Computed values

We ran RPBE on tungsten impurity diffusion along the Σ7 [1̄11](321) STGB of FCC rhodium (remark: the same calculation in r2SCAN missed its lab check) and found that its energy of W in the substitutional position above its ground-state configuration there is 0.00 eV and its energy difference between the substitutional W–vacancy pair on Rh sites and the most stable state of W there is 0.91 eV.

When W diffusion along the coincidence interface of Ru(0001) with Ti(0001) (matched at 16:13 surface cells, rotated by 13.9°, Ti strained by 2.2% and 2.2%) is calculated with PBEsol (remark: the same calculation in r2SCAN missed its lab check; an idealized interface), the energy of W in the substitutional position above its ground-state configuration there is 0.00 eV.

When diffusion of tungsten atoms through the body-centred cubic molybdenum lattice is calculated with PBEsol (remark: the same calculation in r2SCAN missed its lab check), the energy of W in the substitutional position above its ground-state configuration there is 0.00 eV and the energy difference between the substitutional W–vacancy pair on Mo sites and the most stable state of W there is 2.97 eV.

When W diffusion along the [12̄10] symmetric tilt boundary with a (202̄1) boundary plane in hcp Ru is calculated with r2SCAN (remark: this method missed its lab check), the energy of W in the substitutional position above its ground-state configuration there is 0.00 eV and the energy difference between the substitutional W–vacancy pair on Ru sites and the most stable state of W there is 1.86 eV.